Simulation summary

| formula | space group | functional | remark | result |
|---|---|---|---|---|
| Ti3SnO8 | No. 3 | r²SCAN | - | volume per atom 11 A^3/atom |
| InAs0.875P0.125/In0.375Al0.25Ga0.375As on InP(001) | - | HSE06+SOC | - | band offset CBM(In0.375Al0.25Ga0.375As) − CBM(InAs0.875P0.125) 0.383 eV; band offset VBM(InAs0.875P0.125) − VBM(In0.375Al0.25Ga0.375As) 0.167 eV; calculated band gap of InAs0.875P0.125 0.447 eV; calculated band gap of In0.375Al0.25Ga0.375As 0.997 eV |
| Ru2Si on GaP(001) | - | r²SCAN | - | interface energy E_int 0.684 J/m^2 |
| Fm-3m NaBr(100) on F-43m ZnTe(110) | - | r2SCAN+rVV10 with HSE06 band edges | - | band offset VBM(NaBr) − VBM(ZnTe) -2.26 eV; band offset CBM(NaBr) − CBM(ZnTe) 1.05 eV |
| cubic Ir (100) on a tetragonal BaZrN2 (001) substrate | - | r2SCAN+rVV10 | this method failed a lab check: work of separation | work of separation (WoS) 1.81 J/m^2 |
| Heusler Cu2HfAl | Fm-3m | r²SCAN | - | calculated density 9.45 g/cm3; formation energy with respect to competing phases 14 meV per atom; crystal binding energy relative to isolated atoms 4.79 eV/atom; electronic DOS g(EF) 0.28 per eV per atom |
| interface of β-Ga0.75Al1.25O3 with β-Al0.75In0.5Ga0.75O3, coherently strained to (010)-oriented β-Al0.5Ga1.5O3 | - | a dielectric-dependent hybrid+SOC | this method failed a lab check: barrier for holes | band offset VBM(β-Ga0.75Al1.25O3) − VBM(β-Al0.75In0.5Ga0.75O3) -0.158 eV |
| Fm-3m Pd(111) on P63/mmc Na3P(10-10), fit 3 | - | r2SCAN+rVV10 with HSE06 band edges | this method failed a lab check: a barrier's change between two metals on one substrate | barrier height ΦBn -0.0758 eV; barrier height ΦBp 1.23 eV |
| rhombohedral Ba3As2O8 (0001) on a hexagonal GaN (11-20) substrate | - | r2SCAN+rVV10 | - | work of separation (WoS) 0.624 J/m^2; minimum interfacial distance 2.07 Å; interface dipole barrier -2.92 eV |
| P63mc CdSe(10-10) on F-43m InP(111)B | - | r2SCAN+rVV10 with HSE06 band edges | - | band offset VBM(CdSe) − VBM(InP) -0.309 eV; band offset CBM(CdSe) − CBM(InP) -0.233 eV |
| C2/c Li3TaO4(001) on P63/mmc MoTe2(0001) | - | r2SCAN+rVV10 | - | work of separation (WoS) 0.377 J/m^2; minimum interfacial distance 3.15 Å; interface dipole barrier 0.319 eV |
| PtTe2 contact to 1L-α-In2Se3 (tetrahedral In down) | - | r2SCAN+rVV10 | - | ideal work of separation (unrelaxed) 0.303 J/m^2; interface distance d 3.04 Å; contact work function 4.36 eV; change in E_vac after adding the 2D layer 1.30 eV |
| Pm-3m Fe4N(100) on Pnma Ba3GeO(010) | - | r2SCAN+rVV10 | - | minimum interfacial distance 1.91 Å; interface dipole barrier 1.93 eV |
| Fd-3m LaRh2(100) on I4mm BaSrTi2O6(110) [perovskite (100)] | - | r2SCAN+rVV10 with HSE06 band edges | this method failed a lab check: a barrier's change between two metals on one substrate | barrier height ΦBn 0.173 eV; barrier height ΦBp 3.13 eV |
| F-43m BAs(111)B on P63/mmc K3P(10-10) | - | r2SCAN+rVV10 | - | work of separation (WoS) 1.42 J/m^2; minimum interfacial distance 2.30 Å |
| P-4m2 HgCdTe2(100) [zincblende (110)] on Pnnm InS(100), fit 2 | - | r2SCAN+rVV10 | - | work of separation (WoS) 0.144 J/m^2; minimum interfacial distance 2.52 Å; interface dipole barrier -0.986 eV |
| CdZn4S5 | I-4 | r²SCAN | - | net magnetization 0.0 μ_B/atom |
| B2 HoRh (110) on an orthorhombic ZrGeTe4 (010) substrate | - | r2SCAN+rVV10 | - | minimum interfacial distance 2.53 Å; interface dipole barrier -0.556 eV |
| film of orthorhombic MoO3 (100) on tetragonal Ba4Sb2O (001) | - | r2SCAN+rVV10 with HSE06 band edges | - | band offset VBM(MoO3) − VBM(Ba4Sb2O) -2.87 eV; band offset CBM(MoO3) − CBM(Ba4Sb2O) -0.618 eV |
| ZrNBr/In2Se3-oct bilayer | - | r2SCAN+rVV10 with HSE06 band edges | this method failed a lab check: barrier for holes | band offset VBM(In2Se3-oct) − VBM(ZrNBr) 0.115 eV |
| Cu with Ru in solid solution (900 K) | - | r²SCAN | - | grain boundary segregation free energy -0.182 eV; grain boundary segregation energy for the lowest-energy site -0.251 eV; solute misfit volume 3.06 Å³ |
| ZrO2 covered by AuSb | - | r²SCAN | a learned potential made the glass; this method failed a lab check: effective work function on HfO₂ | metal gate effective work function 4.68 eV |
| monoclinic Zn3Mo2O9 (001) on a monoclinic AlNbO4 (20-1) substrate | - | r2SCAN+rVV10 | - | work of separation (WoS) 0.761 J/m^2; minimum interfacial distance 1.91 Å; interface dipole barrier 0.168 eV |
| ZrO2 covered by In3Ti | - | r2SCAN with HSE06 band edges | a learned potential made the glass; doubtful | barrier height ΦBp 4.02 eV |